Task: estimate the ωB97M-V/SMD//B3LYP-D4 result for the second intermediate in Ge–O bond cleavage of Ge(OH)₃-OGe(OH)₃ (GeO₂ cluster model) by H₃PO₄ in water (2 further explicit waters, etchant at 1 mol/L, associative path; at this point: adduct).
Answer: Ge-O Wiberg bond order (bond to the leaving group) 0.34, intrinsic atomic orbital charge on the central Ge 1.75 e and intrinsic atomic orbital charge on the leaving O -0.80 e

Q: What does ωB97M-V/SMD//B3LYP-D4 give for the first intermediate in the aqueous cleavage of the Ge-O bond of GeF3-OSi(OH)3 (a cluster model of a silicate of Ge) by water (3 further explicit waters, in pure water, associative path; at this point: adduct)?
A: The Ge-O Wiberg bond order (bond to the leaving group) is 0.73, the intrinsic atomic orbital charge on the central Ge is 1.91 e and the intrinsic atomic orbital charge on the leaving O is -0.98 e.

Q: What does ωB97M-V/SMD//B3LYP-D4 give for the third intermediate in the aqueous cleavage of the Ge-O bond of GeF3-OSi(OH)3 (a cluster model of a silicate of Ge) by H2O2 (keeping its O-O bond) (3 further explicit waters, etchant at 1 mol/L, associative path; at this point: adduct)?
A: The Ge-O Wiberg bond order (bond to the leaving group) is 0.35, the intrinsic atomic orbital charge on the central Ge is 1.82 e and the intrinsic atomic orbital charge on the leaving O is -0.83 e.

Q: What does ωB97M-V/SMD//B3LYP-D4 give for the first TS on the Ge–O cleavage pathway for attack of HF together with H₃O⁺ on the GeO₂ model cluster Ge(OGeH₃)(OH)₂-OGeH₃ in water (3 further explicit waters, etchant at 1 mol/L, its parts already together, associative path; at this point: Ge-F forms and H transfer)?
A: The Ge-O Wiberg bond order (bond to the leaving group) is 0.78, the intrinsic atomic orbital charge on the central Ge is 1.76 e, the intrinsic atomic orbital charge on the leaving O is -0.91 e and the Ge-F Wiberg bond order (forming bond) is 0.14.

Q: What does ωB97M-V/SMD//B3LYP-D4 give for the second transition state in the aqueous cleavage of the Ge-O bond of GeH3-OH by water (3 further explicit waters, in pure water, associative path; at this point: Ge-O breaks and 2 H transfers)?
A: The Ge-O Wiberg bond order (bond to the leaving group) is 0.31, the intrinsic atomic orbital charge on the central Ge is 0.79 e and the intrinsic atomic orbital charge on the leaving O is -0.72 e.

Task: estimate the ωB97M-V/SMD//B3LYP-D4 result for the intermediate in the aqueous cleavage of the Ge-O bond of Ge(OH)3-OSiH3 (a cluster model of SiGe's oxide) by HF2⁻ (4 further explicit waters, etchant at 1 mol/L, associative path; at this point: adduct).
Answer: Ge-O Wiberg bond order (bond to the leaving group) 0.55, intrinsic atomic orbital charge on the central Ge 1.75 e, intrinsic atomic orbital charge on the leaving O -1.00 e and Ge-F Wiberg bond order (new bond) 0.44

Task: estimate the ωB97M-V/SMD//B3LYP-D4 result for the first transition state in the aqueous cleavage of the Ge-O bond of Ge(GeH3)(OH)2-OGeH3 (a cluster model of germanium's native oxide) by OH⁻ (3 further explicit waters, etchant at 1 mol/L, associative path; at this point: Ge-O forms).
Answer: Ge-O Wiberg bond order (bond to the leaving group) 0.69, intrinsic atomic orbital charge on the central Ge 1.32 e, intrinsic atomic orbital charge on the leaving O -0.97 e and Ge-O Wiberg bond order (forming bond) 0.16

Task: estimate the ωB97M-V/SMD//B3LYP-D4 result for the first transition state in the aqueous cleavage of the Ge-O bond of Ge(OH)F2-OSiH3 (a cluster model of SiGe's oxide) by H3PO4 (3 further explicit waters, etchant at 1 mol/L, associative path; at this point: Ge-O forms and H transfer).
Answer: Ge-O Wiberg bond order (bond to the leaving group) 0.76, intrinsic atomic orbital charge on the central Ge 1.85 e, intrinsic atomic orbital charge on the leaving O -0.97 e and Ge-O Wiberg bond order (forming bond) 0.25